crystal; symmetry; theory; ΔH_f [eV per atom]
RaFe₂Se₄; I4/m; r2SCAN+rVV10; -1.0
Li₃Mn₂ZrSe₆; C2/m; DFT-r2SCAN; -1.2